Computed values

| Crystal | Theory | net magnetic moment μ [μ_B/atom] |
|---|---|---|
| calcite-type ZnCO3 | hybrid DFT (HSE06) | 0.00 |